Crystal	Space group	Case	Theory	Remark	Isotropic ¹³C hyperfine coupling constant [MHz]	Anisotropic ¹³C HFC A$_{aniso}$ (A∥ = A$_{iso}$ + 2A_aniso) [MHz]
4H-carborundum	-	F interstitial defect complexed with Mg substituting for Si, 4H polytype, charge +1, spin 1, on the quasi-cubic site of Si, about Cs symmetry, nucleus: C with 3 Si at 1.83 to 1.85 Å and 1 Mg at 2.03 Å, 3.59 Å from the atom with the most spin	r²SCAN on HSE06 geometries	in a test radical the isotropic part was over 25% off the all-electron value	15.3	10.9
C	Fd-3m	Ag on C's site, charge -1, spin 1, about C3v symmetry, nucleus: C with 4 C at 1.54 to 1.57 Å, 2.93 Å from the atom with the most spin, mean of 6 alike	r²SCAN on HSE06 geometries	in a test radical the isotropic part was over 25% off the all-electron value	4.69	0.64